Calculated properties

Within DFT-r2SCAN, Pd4Ge (Cmmm) is found to have a density of states within about 0.2 eV of the Fermi level of 0.390 states/eV per atom.